{"formula": "O vacancy with added Cl near the interface of orthorhombic Hf0.5Zr0.5O2(100) on amorphous SiO2", "case": "in o-Hf0.5Zr0.5O2, 0.7 Å away from interface 1", "xc": "HISS", "remark": "one site in one model; the same calculation in HSE06 missed its lab check", "ε(+1/0) − E_VBM (orthorhombic Hf0.5Zr0.5O2) [eV]": 5.93, "ε(0/-1) − E_VBM (orthorhombic Hf0.5Zr0.5O2) [eV]": 6.29}
{"formula": "aqueous [Cu(C2H4NO2)(H2O)]", "case": "distorted T-shaped, singlet, ligand bound by 1 amine N and 1 carboxyl O; ligand, in any protonation state: glycinate", "xc": "B3LYP-D4/C-PCM with no outer waters", "bond distance between the copper centre and the ligand's amine N atom [Å]": 1.974, "Cu–O(carboxyl) distance [Å]": 2.246, "length of the Cu–O(aqua) bond [Å]": 1.963}
{"formula": "a-Si3N4 surface bearing 4.3 NH2 groups and 4.3 NH groups per nm²", "case": "MoO2Cl2 adsorbed on a full inhibitor layer of pivalic acid (bound by tBuCOOH + NH2* → C5H9O2* + NH3; 3.4 per nm²), 10 Pa gas pressure, 1.16 nm² cell", "xc": "transition-state theory on r²SCAN+rVV10", "remark": "not checked against measurements; one patch of a glass that a learned potential made; the slab has a lower form; with estimated vibrations", "log₁₀ of the equilibrium fractional surface coverage of the undissociated molecule at 400 °C, reactions excluded": -10.8}
{"formula": "substitutional Si at the Ir site 2.3 Å below the Al/Ir-terminated IrAl(110) surface", "xc": "BEEF-vdW on rescaled rev-vdW-DF2 geometries", "remark": "the same calculation in rev-vdW-DF2 missed its lab check on pure metals; metastable, as a structure with a displaced host atom lies lower", "substitution energy E_sub (Si on the Ir site, elemental solid reference states) [eV]": 2.12, "ΔE_seg (this site minus the equivalent site at 4.4 Å depth) [eV]": -0.91}
{"formula": "fcc Ir(111) / L10 TiAl(101) junction", "case": "stacking listed from the bottom, 4:2 coincidence supercell, up to 2.5% strain, close-packed rows aligned", "xc": "RPBE", "remark": "the same calculation in r2SCAN missed its lab check; an idealized interface", "work of adhesion of TiAl on Ir [J m⁻²]": 4.78}
{"formula": "gaseous LuCl", "case": "name: lutetium monochloride", "xc": "ωB97M-V//ωB97X-D3(BJ)", "remark": "not checked against measurements", "vertical ionization energy [eV]": 7.28, "adiabatic IE [eV]": 7.23}
{"formula": "substitutional Sn on one Si site 1.9 Å below the Si-terminated PtSi(011) surface", "case": "crystal axes b, a, c in order of increasing length", "xc": "BEEF-vdW on rescaled rev-vdW-DF2 geometries", "remark": "the same calculation in rev-vdW-DF2 missed its lab check on pure metals; metastable, as the impurity lies lower away from the site", "substitution energy referenced to solid α-Sn and solid Si [eV]": 0.92, "ΔE_seg (this site minus the equivalent site at 5.1 Å depth) [eV]": 0.00}
{"formula": "bare ruthenium(0001)", "case": "reaction Hthd → C11H19O2* + H* (by C-H scission; Hthd = 2,2,6,6-tetramethyl-3,5-heptanedione (enol)), 10 Pa gas pressure, 1.57 nm² cell", "xc": "transition-state theory on rev-vdW-DF2//r²SCAN+rVV10", "remark": "this method missed its lab check on sticking probabilities; assumes that the H is carried off", "log10 of the site-normalized net reaction rate in s⁻¹ at 150 °C, with competing channels neglected": 4.3, "log10 of the site-normalized net reaction rate in s⁻¹ at 250 °C, with competing channels neglected": 4.2, "log10 of the site-normalized net reaction rate in s⁻¹ at 350 °C, with competing channels neglected": 4.2, "log10 of the site-normalized net reaction rate in s⁻¹ at 450 °C, with competing channels neglected": 4.2}
{"formula": "amorphous indium gallium zinc oxide with an atomic ratio of In:Ga:Zn = 3:1:2", "case": "In atom (bonded to 5 O at 2.05 to 2.32 Å), defect-free quenched configuration #1", "xc": "LAK on r²SCAN geometries", "remark": "such values missed their lab check, which had only other elements; a learned potential made the glass", "¹¹⁵In quadrupolar coupling constant C_Q [MHz]": -423}
{"formula": "Ga–As bond cleavage in GaCl2(H2O)-AsH2 (a cluster model of GaAs) by HF in aqueous solution", "case": "3 additional explicit waters, etchant concentration 1 mol/L, via initial coordination of the entering group to the metal", "xc": "ωB97M-V/C-PCM//B3LYP-D4", "remark": "this method missed its lab check; the metal has fewer neighbors than in many solids, so may react far more easily than its film; the metal may hold too few waters; ωB97M-V's barriers on metals are below measured ones", "Gibbs free energy of activation ΔG‡ at 25 °C for the greatest climb from the reactants or any previously reached minimum [kJ mol⁻¹]": 59.3, "per-bond log10 TST rate (rate in s⁻¹) for 1 M etchant at T = 25 °C": 2.4}
{"formula": "SiO2 on Si(001)", "case": "Si dangling bond (backed by three Si, a model of the Pb1 centre) with added CH3 near the interface, 0.7 Å into the Si from interface 2", "xc": "DFT-HSE06", "remark": "one site in one model; the site was built around H, so may be tight; a lower structure may be missing; not checked against measurements", "passivation reaction energy (negative if exothermic) exchanging atoms with graphite and H2 molecules (Fermi level at mid-gap of Si) [eV]": -1.72, "energy of passivation by CH4 with elimination of 1/2 H2 (E_F midway between the Si VBM and CBM, negative if exothermic) [eV]": -0.35}
{"formula": "gas-phase dissociative electron attachment e⁻ + ZnCl(OEt) → Zn(OEt)⁻ + Cl", "xc": "ωB97M-V//ωB97X-D3(BJ)", "remark": "not checked against measurements", "0 K thermochemical limit for the reaction [eV]": 2.80}
{"formula": "low-density a-InGaZnO4 (ρ = 5.24 g/cm³)", "case": "O atom (bonded to 2 In and 1 Zn; 2.28 Å from the defect) at interstitial H (charge +1; as a hydroxyl; nearest metals In at 2.6 Å, In at 2.7 Å, In at 2.7 Å, Zn at 2.7 Å and Zn at 3.6 Å)", "xc": "LAK on r²SCAN geometries", "remark": "such values missed their lab check; a learned potential made the glass", "¹⁷O NMR quadrupolar coupling parameter C_Q [MHz]": 2.91}
{"formula": "reaction acac* → CH3C(CH)O* + CH3CO* on Al/Rh-terminated RhAl(110)", "case": "acac: acetylacetonate", "xc": "rev-vdW-DF2", "remark": "this method missed its lab check", "forward activation barrier from the adsorbed reactant [eV]": 0.65}
{"formula": "the 180° domain wall on (11-20) in wurtzite MgTe", "case": "the armchair inversion boundary", "xc": "DFT-r2SCAN", "remark": "not checked against measurements", "domain wall energy per unit area [mJ/m²]": 77.3, "barrier to domain-wall propagation by one step, whole wall moving together [mJ/m²]": 85.3, "ΔP across the domain wall [μC/cm²]": 86.9}
{"formula": "CHC* dissociation into CH* and C* on the Al-terminated RuAl(100) surface", "xc": "rev-vdW-DF2", "remark": "not checked against measurements", "reaction energy E_rxn, non-interacting separate adsorbates [eV]": 0.90}
{"formula": "Q³ α-cristobalite SiO2(101) surface (4.9 SiOH nm⁻²)", "case": "band of the antisymmetric Si-O stretch of O bonded to two Si (mixed with the rock of CH3 bonded to N; one mode per cell) at the reacting site after the step O-H* + SiMe2(NMe2)2 → O-SiMe(NMe2)2* + CH4, A_cell = 1.6 nm²", "xc": "r²SCAN+rVV10", "remark": "such values missed their lab check in r2SCAN+rVV10; the product may have lower forms", "band position (harmonic approximation) [1/cm]": 1125}
{"formula": "dissociation of adsorbed CH3C(CH2)N into adsorbed CH2C(CH2)N and H on the Ni/Si-terminated NiSi(111) surface", "xc": "optB88-vdW//rev-vdW-DF2", "remark": "not checked against measurements; the surface itself rearranges", "reaction energy E_rxn, non-interacting separate adsorbates [eV]": -0.32}
{"formula": "bare (010) surface of β-Ga2O3", "case": "reaction Ga* + 3 Hacnac(g) → Ga vacancy holding 3 H + Ga(acnac)3(g) (acnac = 4-iminopent-2-en-2-olate) at a top Ga atom (originally bonded to 3 O), A = 1.37 nm² per surface cell", "xc": "RPBE//r²SCAN+rVV10", "remark": "r2SCAN+rVV10 missed its lab check on which materials etch; the surface is metastable, as it has a lower form", "energy change of the overall reaction per etched atom [eV]": -2.54}
{"formula": "hydroxylated m-ZrO2(-111) at a bridging OH coverage of 4.5 nm⁻²", "case": "intact adsorbed SiMe3(NHSiMe3), θ = 0.75 nm⁻²", "xc": "r²SCAN on r²SCAN+rVV10 geometries", "remark": "a bond of the surface opens", "adsorbate-induced vacuum level shift relative to the adsorbate-free surface [eV]": -0.37}
{"formula": "polar orthorhombic (Pca21) HfO2 with Al on 6.25% of the cation sites and Ta on 6.25% of the cation sites", "case": "film orientation (001), biaxial strain -2%, alloy model: one Hf28Al2Ta2O64 SQS, domain state: single, tensor axes: 1 = long axis, 3 = P direction from the fluorite reference", "xc": "DFT (LDA)", "remark": "not checked against measurements", "stiffness coefficient C11 [GPa]": 470, "stiffness coefficient C22 [GPa]": 418, "stiffness coefficient C33 [GPa]": 428, "stiffness coefficient C23 [GPa]": 160, "stiffness coefficient C13 [GPa]": 147, "stiffness coefficient C12 [GPa]": 207}
{"formula": "wurtzite AlN alloyed with Mg and Ta at 16.7% and 8.33% of the cation sites, respectively", "case": "(0001) film, equibiaxial strain 0%, one SQS realization, cell contents Al36Mg8Ta4N48", "xc": "DFT (LDA)", "remark": "not checked against measurements", "cell parameter a [Å]": 3.163, "unit-cell dimension along the c axis [Å]": 4.986}
{"formula": "AlN", "case": "(B(Al)–V(Al)) defect complex, charge 0, spin 3/2, about C1 symmetry, nucleus: Al with 4 N at 1.87 to 1.93 Å, 1.93 Å from the atom with the most spin", "xc": "PBEsol on HSE06 geometries", "remark": "the isotropic part lacks core polarization", "²⁷Al isotropic hyperfine coupling constant [MHz]": -7.65, "²⁷Al dipolar hyperfine coupling b (A_∥ = a_iso + 2b) [MHz]": 0.20}
{"formula": "cubic BP", "case": "N(i)", "xc": "DFT-HSE06", "remark": "a lower state may be missing; this method missed its lab check", "highest thermodynamically stable charge state [e]": 1, "minimum stable charge q_min [e]": -1}